DFT results

With PBEsol+DMFT, we obtain for Zr3TiN4 [I4/mmm, tetragonal] a maximum dynamically screened moment of a d shell in the paramagnetic state of 0.195 Bohr magnetons and a maximum instantaneous local moment of a d shell of 1.453 Bohr magnetons.